Computed values

WC gives an O-on-N substitution (O$_{N}$) (site 1 of 5) in monoclinic TiHf$_3$N$_4$ (space group C2/m) (site fraction 1/24) a near-Fermi-level density of states (DOS, window half-width ≈ 0.4 eV) of 0.361 states/eV per atom.
GGA-PBEsol predicts that a neutral Ni-on-Fe antisite (Ni$_{Fe}$) (next to 6 Ni and 6 Pt) in tetragonal Ni$_5$Pt$_4$Fe$_3$ (space group P-4m2) (48 atoms per supercell) has a near-Fermi-level density of states (DOS, window half-width ≈ 0.4 eV) of 0.969 states/eV per atom, a spin polarisation of the electronic states near the Fermi level of -49.84 %, a total magnetic moment per cell of 52.74 Bohr magnetons and a maximum local spin moment of 3.084 Bohr magnetons.
r²SCAN gives a Ga-on-In substitution (Ga$_{In}$) (7-fold site) in rhombohedral In$_4$Pt$_3$ (space group R-3m) (site fraction 1/16) a near-Fermi-level density of states (DOS, window half-width ≈ 0.4 eV) of 0.389 states/eV per atom.
GGA-PBEsol gives rhombohedral BiAu$_2$AgCa$_4$ (space group R-3m) a near-Fermi-level density of states (DOS, window half-width ≈ 0.4 eV) of 0.500 states/eV per atom, an isotropic shear modulus μ (Hill approximation) of 16.80 GPa, a polycrystalline Young's modulus (Hill) of 43.99 GPa, a C11 of 80.35 GPa, a C12 of 38.90 GPa and a C13 of 29.12 GPa.
r²SCAN gives V3Ga2N (space group P4132) a near-Fermi-level density of states (DOS, window half-width ≈ 0.4 eV) of 0.580 states/eV per atom.
LDA gives a neutral La vacancy defect (Vac$_{La}$) in tetragonal La$_2$CaSbN (space group P4/mmm) (30 atoms per supercell) a near-Fermi-level density of states (DOS, window half-width ≈ 0.4 eV) of 0.551 states/eV per atom.
AM05 gives tetragonal Ga$_2$FeRu$_4$Mg (space group P4/mmm) (remark: not the ground state) a near-Fermi-level density of states (DOS, window half-width ≈ 0.4 eV) of 0.877 states/eV per atom, a spin polarisation of the electronic states near the Fermi level of 5.20 % and a maximum local spin moment of 2.332 Bohr magnetons.
HSE gives Sr2NiPt3Si4 (space group P-4m2) a near-Fermi-level density of states (DOS, window half-width ≈ 0.4 eV) of 0.408 states/eV per atom.
AM05 gives a neutral H interstitial (H$_{i}$) in rhombohedral Os$_2$Ba$_6$N$_6$O (space group R-3) (30 atoms per supercell) a near-Fermi-level density of states (DOS, window half-width ≈ 0.4 eV) of 0.590 states/eV per atom, a total magnetic moment per cell of 0.028 Bohr magnetons and a maximum local spin moment of 0.025 Bohr magnetons.
r2SCAN+SOC predicts that tetragonal AlZn$_2$SrSi (space group I4mm) has a near-Fermi-level density of states (DOS, window half-width ≈ 0.4 eV) of 0.225 states/eV per atom.
r2SCAN+rVV10 predicts that Cr substituting for Al (6-fold site) in δ-Al3Ni2 (space group P-3m1) (1 in 18) has a near-Fermi-level density of states (DOS, window half-width ≈ 0.4 eV) of 0.340 states/eV per atom, a spin polarisation of the electronic states near the Fermi level of 15.84 %, a total magnetic moment per cell of 3.474 Bohr magnetons and a maximum local spin moment of 3.134 Bohr magnetons.
LDA predicts that a neutral Pt vacancy defect (Vac$_{Pt}$) (site 2 of 3) in tetragonal Al$_3$GaPt$_4$Sr$_2$ (space group P-4m2) (30 atoms per supercell) has a near-Fermi-level density of states (DOS, window half-width ≈ 0.4 eV) of 0.473 states/eV per atom.
r²SCAN predicts that Cu substituting for Ni in Pt3Ni (space group Pmmm) (1 in 8) has a near-Fermi-level density of states (DOS, window half-width ≈ 0.4 eV) of 1.161 states/eV per atom, a spin polarisation of the electronic states near the Fermi level of -28.99 %, a total magnetic moment per cell of 15.02 Bohr magnetons and a maximum local spin moment of 0.984 Bohr magnetons.
r²SCAN gives a Ni-on-Si substitution (Ni$_{Si}$) (4-fold site) in tetragonal Au$_4$MgSr$_2$Si$_3$ (space group P-4m2) (site fraction 1/12) a near-Fermi-level density of states (DOS, window half-width ≈ 0.4 eV) of 0.420 states/eV per atom.
r2SCAN+rVV10+SOC gives a Cu-on-Ag substitution (Cu$_{Ag}$) in cubic AgNi$_4$Zr (space group F-43m) (site fraction 1/4) a near-Fermi-level density of states (DOS, window half-width ≈ 0.4 eV) of 0.682 states/eV per atom.
GGA-PBEsol predicts that tetragonal CoTa$_4$P (space group P4/mcc) has a near-Fermi-level density of states (DOS, window half-width ≈ 0.4 eV) of 0.738 states/eV per atom.